We ran HSE on P substituting for N (site 2 of 2) in MgCN2 (space group Pnma) (1 in 16) and found that its substitution energy E_sub is 3.43 eV.